| Compound | Case | Theory | Remark | Result |
|---|---|---|---|---|
| alpha-Al2O3 | Br on the O site (Br_{O}), charge state +1 | r²SCAN | - | average partial charge from Bader analysis of 2 oxygen atoms 4.0 Å away from the defect center -1.67 e |
| amorphous HfO2 surface with an OH density of 6.7 nm⁻² | reaction O-H* + Hf(MeCp)2Me(OMe) → O-Hf(MeCp)2Me* + MeOH (Hf(MeCp)2Me(OMe) = methoxo(methyl)bis(methylcyclopentadienyl)hafnium) at a full inhibitor layer of aniline (bound by aniline + OH* → C6H6N* + H2O; 4.2 per nm²), less one molecule per cell,, cell footprint 1.19 nm², gas pressure set to 10 Pa | transition-state theory on optB88-vdW//r²SCAN+rVV10 | not checked against measurements; a surface atom is drawn up, over an unknown barrier; one patch of a glass that a learned potential made; with estimated vibrations | Arrhenius activation energy for product desorption into the gas phase at 250 °C 0.35 eV; log10 k_des (k_des in s⁻¹) for the gaseous product at 250 °C 12.3 |